the coincidence interface of Cu(111) with N-terminated wurtzite AlN(000-1), matched at 13:9 surface cells, rotated by 13.9°, AlN strained by -2.2% and -2.2% by r2SCAN (remark: an idealized interface; the clean interface may be only metastable) -> shortest Cu-Al distance across the interface 2.76 Å, shortest Cu-N distance across the interface 1.92 Å